{"compound": "trigonal SnSiGe2", "space_group": "#156", "system": "P3m1-type order, 75% pairs of dissimilar atoms", "method": "r2SCAN meta-GGA", "density of electronic states g(E) within roughly 0.4 eV on either side of the Fermi level [states/eV per atom]": 0.076}
{"compound": "orthorhombic Nb3TiO8", "space_group": "#71", "system": "(001)-plane biaxial strain: -3%, cell clamped out of plane", "method": "RPBE", "density of electronic states g(E) within roughly 0.4 eV on either side of the Fermi level [states/eV per atom]": 0.345}
{"compound": "cubic MoCsF3", "space_group": "#221", "system": "same cell size and shape as CsMnF3", "method": "DFT (PBEsol)", "remark": "doubtful", "density of electronic states g(E) within roughly 0.4 eV on either side of the Fermi level [states/eV per atom]": 0.758}
{"compound": "L12 Zn3Mn", "space_group": "#221", "system": "ferromagnetic (110) planes stacked antiferromagnetically", "experiment": "Zn3Mn (α): ordered moment 2.5 μB (for Mn, neutron diffraction)", "method": "RPBE", "density of electronic states g(E) within roughly 0.4 eV on either side of the Fermi level [states/eV per atom]": 0.443, "maximum local spin moment [μ_B]": 3.080}
{"compound": "hexagonal AlTi6SiC4", "space_group": "#187", "system": "(0001)-plane biaxial strain: +3%, cell clamped out of plane", "method": "DFT (PBEsol)", "remark": "doubtful: the average over energy may be far from the value at the Fermi level itself, and can even change the other way", "density of electronic states g(E) within roughly 0.4 eV on either side of the Fermi level [states/eV per atom]": 0.325}
{"compound": "CaCl2-type vanadium(IV) oxide", "method": "PW91", "density of electronic states g(E) within roughly 0.4 eV on either side of the Fermi level [states/eV per atom]": 0.523, "spin polarisation in the vicinity of the Fermi level [%]": 80.05, "maximum local spin moment [μ_B]": 1.007}
{"compound": "Al2B4N3P3", "space_group": "P3m1", "method": "PBE+rVV10L", "remark": "doubtful: the average over energy may be far from the value at the Fermi level itself, and can even change the other way", "density of electronic states g(E) within roughly 0.4 eV on either side of the Fermi level [states/eV per atom]": 0.284}
{"compound": "monoclinic MoBaP2O8", "space_group": "#12", "system": "(001) in-plane biaxial strain of -1%", "method": "DFT (PBEsol)", "remark": "doubtful", "density of electronic states g(E) within roughly 0.4 eV on either side of the Fermi level [states/eV per atom]": 0.248, "spin polarisation in the vicinity of the Fermi level [%]": 99.33}
{"compound": "ZrWB4", "space_group": "P-6m2", "system": "+5.4% shear strain between [1-100] and [0001]", "method": "DFT (PBE)", "density of electronic states g(E) within roughly 0.4 eV on either side of the Fermi level [states/eV per atom]": 0.191, "energy relative to the unstrained structure [meV atom⁻¹]": 17.43, "tangential stress [GPa]": 9.757}
{"compound": "hexagonal MoW5N6", "space_group": "#187", "method": "DFT (PBEsol)", "density of electronic states g(E) within roughly 0.4 eV on either side of the Fermi level [states/eV per atom]": 0.533}
{"compound": "monoclinic Pd2PSb2Br", "space_group": "#4", "method": "r2SCAN meta-GGA", "density of electronic states g(E) within roughly 0.4 eV on either side of the Fermi level [states/eV per atom]": 0.315}
{"compound": "Co3NiSi8", "space_group": "Pmmm", "method": "DFT-LDA", "remark": "doubtful: the average over energy may be far from the value at the Fermi level itself, and can even change the other way", "density of electronic states g(E) within roughly 0.4 eV on either side of the Fermi level [states/eV per atom]": 0.268}
{"compound": "orthorhombic NiCoMn2", "space_group": "#47", "method": "DFT (PBE)", "density of electronic states g(E) within roughly 0.4 eV on either side of the Fermi level [states/eV per atom]": 1.283, "maximum local spin moment [μ_B]": 2.464, "spin polarisation in the vicinity of the Fermi level [%]": -1.17}
{"compound": "W2Ta2Se7Te", "space_group": "Pm", "method": "optB88-vdW", "density of electronic states g(E) within roughly 0.4 eV on either side of the Fermi level [states/eV per atom]": 0.459}
{"compound": "CoGe2", "space_group": "Cmce", "method": "AM05", "density of electronic states g(E) within roughly 0.4 eV on either side of the Fermi level [states/eV per atom]": 0.414}
{"compound": "tetragonal AgV2O4", "space_group": "#141", "system": "ferromagnetic (001) planes stacked antiferromagnetically", "method": "DFT (PBE)", "density of electronic states g(E) within roughly 0.4 eV on either side of the Fermi level [states/eV per atom]": 0.816, "maximum local spin moment [μ_B]": 1.309, "energy difference E − EFM (reference initialized as FM) [meV per V atom]": 40.56}
{"compound": "monoclinic NiTiHf2Si8", "space_group": "#6", "system": "(001) in-plane biaxial strain of +1.5%", "method": "DFT (PBEsol)", "density of electronic states g(E) within roughly 0.4 eV on either side of the Fermi level [states/eV per atom]": 0.291, "energy relative to the unstrained structure [meV atom⁻¹]": 3.612, "average of the two in-plane principal stresses (tension taken as positive) [GPa]": 2.436}
{"compound": "CaZrCo5Ni5", "space_group": "Cmm2", "method": "DFT-LDA", "density of electronic states g(E) within roughly 0.4 eV on either side of the Fermi level [states/eV per atom]": 1.264, "spin polarisation in the vicinity of the Fermi level [%]": -49.60, "maximum local spin moment [μ_B]": 1.458}
{"compound": "trigonal SnGeSe4", "space_group": "#164", "method": "DFT-LDA", "density of electronic states g(E) within roughly 0.4 eV on either side of the Fermi level [states/eV per atom]": 0.310}
{"compound": "WTaSe2Te2", "space_group": "P3m1", "method": "DFT (PBEsol)", "density of electronic states g(E) within roughly 0.4 eV on either side of the Fermi level [states/eV per atom]": 0.421}
{"compound": "orthorhombic NbVO4", "space_group": "#51", "system": "ε_[010] = +3%, uniaxial", "method": "DFT (PBEsol)", "density of electronic states g(E) within roughly 0.4 eV on either side of the Fermi level [states/eV per atom]": 0.429, "spin polarisation in the vicinity of the Fermi level [%]": 48.98, "maximum local spin moment [μ_B]": 1.415}
{"compound": "hexagonal Mo2W5N7", "space_group": "#187", "system": "ε_[0001] = +2%, uniaxial", "method": "MS2", "density of electronic states g(E) within roughly 0.4 eV on either side of the Fermi level [states/eV per atom]": 0.528}
{"compound": "trigonal Mo3WHf2N6", "space_group": "#156", "system": "at 1.5 gigapascals", "method": "DFT (PBEsol)", "density of electronic states g(E) within roughly 0.4 eV on either side of the Fermi level [states/eV per atom]": 0.386}
{"compound": "trigonal W3NbS7Se", "space_group": "#156", "system": "ε_[1-100] = -1%, uniaxial", "method": "optB86b-vdW", "density of electronic states g(E) within roughly 0.4 eV on either side of the Fermi level [states/eV per atom]": 0.192}
{"compound": "monoclinic MoTaHfC3", "space_group": "#15", "method": "DFT (PBE)", "density of electronic states g(E) within roughly 0.4 eV on either side of the Fermi level [states/eV per atom]": 0.397}
{"compound": "NiAs-type CrSb", "space_group": "P63/mmc", "system": "started as P63/mmc", "experiment": "ordered moment 2.7 μB (hexagonal, for Cr, neutron diffraction)", "method": "DFT (PBE)", "density of electronic states g(E) within roughly 0.4 eV on either side of the Fermi level [states/eV per atom]": 0.574, "spin polarisation in the vicinity of the Fermi level [%]": 33.81, "maximum local spin moment [μ_B]": 2.839}
{"compound": "trigonal Al3PN4", "space_group": "#156", "method": "DFT (PBEsol)", "remark": "doubtful", "density of electronic states g(E) within roughly 0.4 eV on either side of the Fermi level [states/eV per atom]": 0.130}
{"compound": "orthorhombic CdTe5", "space_group": "#53", "system": "ε_[010] = +0.5%, uniaxial", "method": "PBEsol+D3(BJ)", "density of electronic states g(E) within roughly 0.4 eV on either side of the Fermi level [states/eV per atom]": 0.510}
{"compound": "monoclinic Au5In3O4", "space_group": "#12", "method": "r²SCAN+rVV10", "density of electronic states g(E) within roughly 0.4 eV on either side of the Fermi level [states/eV per atom]": 0.142}
{"compound": "HfTaCN", "space_group": "P3m1", "system": "P3m1 order with 25% unlike pairs", "method": "DFT (PBEsol)", "density of electronic states g(E) within roughly 0.4 eV on either side of the Fermi level [states/eV per atom]": 0.598}
{"compound": "tetragonal Co2Sr3O5Cl2", "space_group": "#139", "system": "(001)-plane biaxial strain: +2%, cell clamped out of plane", "method": "DFT (PBEsol)", "density of electronic states g(E) within roughly 0.4 eV on either side of the Fermi level [states/eV per atom]": 0.580, "spin polarisation in the vicinity of the Fermi level [%]": -68.09, "energy relative to the unstrained structure [meV atom⁻¹]": 6.670, "average of the two in-plane principal stresses (tension taken as positive) [GPa]": 3.426}
{"compound": "CoAgCuAl", "space_group": "I-4m2", "system": "+1% biaxial strain in the (001) plane", "method": "DFT (PBE)", "density of electronic states g(E) within roughly 0.4 eV on either side of the Fermi level [states/eV per atom]": 0.855, "maximum local spin moment [μ_B]": 1.083}